First-principles data

crystal; case; method; remark; result
the reactant complex of the gas-phase ligand exchange MoO2I2 + AlH3 → MoH(O)2I + AlH2I; singlet; ωB97X-D3(BJ); -; "d(Al–I) for the bond formed by the reaction 4.05 Å; Mayer bond index of the Al-I bond that the reaction creates 0.00"
gaseous MnCl3; name: manganese trichloride; B2GP-PLYP-D3(BJ)//ωB97X-D3(BJ); "not checked against measurements; an electronic state is unsure"; vertical ionisation energy (VIE) 11.39 eV
reaction Ti(N(CH3)2)2(NH2)* → Ti(HN(CH3)2)(N(CH3)2)(NH)* on N/Ti-terminated TiN(100); -; optB88-vdW//rev-vdW-DF2; this method puts whole depositions too far uphill; ΔE of reaction with adsorbates at infinite separation 0.79 eV
CH2OH(ads) → CH2(ads) + OH(ads) on Si-terminated t-WSi2(112); -; harmonic transition-state theory on RPBE//rev-vdW-DF2; -; "lg(k_fwd/s⁻¹) at 200 °C 0.7; lg(k_fwd/s⁻¹) at 300 °C 2.7; lg(k_fwd/s⁻¹) at 400 °C 4.1"
corundum (Al2O3); C-vacancy pair (C_{Al}–Va_{Al}), charge +1, spin 3/2, about C1 symmetry, nucleus: O with 4 Al at 1.86 to 2.04 Å, 6.26 Å from the atom with the most spin; DFT-HSE06; "a state with opposed spins is lower; the ground state is unsure"; spin-up minus spin-down p occupation in the atom's PAW sphere 0.120 electrons
GaN; interstitial Cu atom; DD-RSH-CAM; -; "Cu–N nearest-neighbour bond length for charge +2 1.97 Å; Cu–N nearest-neighbour bond length for charge +1 2.00 Å"
silicon-rich amorphous SiN:H network in which H makes up 13% of the atoms (Si52N56H16 cell); reaction Si-N + H2O → Si-OH + H-N of one molecule with one Si-N bond, mean over 3 typical bonds; r2SCAN+rVV10; "barely checked against measurements; the glass is a bond-switching model; probably about 0.2 eV too low, to judge by coupled cluster on molecules; many such bonds gave no path; at some sites the attacked bond doesn't fully break"; ΔE‡ (relative to the separated gas molecule and glass) 1.31 eV
sublimation 1/2 Al2(C5H8N3)2(Me)4(s) → AlC7H14N3(g) (C5H8N3 has SMILES C1CN2CC[N-]C2=N1); molecular crystal, space group P-1, 2 formula units per primitive cell, an ordered model of a disordered crystal; PBE0-D4//rev-vdW-DF2; the same calculation in rev-vdW-DF2 missed its lab check on differences between like compounds; "ΔE_sub (static, no vibrations) 204.1 kJ mol⁻¹; Δ_subH at 298 K (approximated by static Δ_subE − 2RT) 199.2 kJ mol⁻¹"
gaseous ScCl3(C2H4)⁻; doublet, anion of: trichloro(ethylene)scandium; ωB97X-D3(BJ); -; "maximum Hirshfeld spin population on a single Cl atom 0.03; Hirshfeld spin population on the ethylene ligand 0.59"
SiClCH2CHCH2 dissociation into CH2CHCH2 and SiCl on the Si-terminated (011) surface of IrSi (lattice axes b < a < c); -; harmonic transition-state theory on RPBE//rev-vdW-DF2; no saddle was found on the path; "lg(k_fwd/s⁻¹) at 200 °C 10.0; lg(k_fwd/s⁻¹) at 300 °C 11.0; lg(k_fwd/s⁻¹) at 400 °C 11.7; log10 of the reverse rate coefficient in s⁻¹ per surface site at 300 °C, for unit coverages of the reacting species 9.2"
model native oxide of Cu: Cu2O(100), bridging OH coverage 5.6 per nm²; "reaction C6H11O* + H* → C6H12O at a full inhibitor layer of 3-hexyne (bound by hexyne + H* → C6H11*; 2.8 per nm²), 1.43 nm² cell"; transition-state theory on rev-vdW-DF2//r2SCAN+rVV10; r2SCAN+rVV10 missed its lab check on layers' densities and losses; "log10 of the net rate per site in s⁻¹ at 150 °C, ignoring competing reactions -11.1; log10 of the net rate per site in s⁻¹ at 250 °C, ignoring competing reactions -5.3; log10 of the net rate per site in s⁻¹ at 350 °C, ignoring competing reactions -1.4; log10 of the net rate per site in s⁻¹ at 450 °C, ignoring competing reactions 1.4"
gas-phase dissociative electron attachment e⁻ + Si(NMe2)4 → Si(NMe2)3⁻ + NMe2; -; r2SCAN-D4//ωB97X-D3(BJ); not checked against measurements; thermochemical onset at 0 K 2.94 eV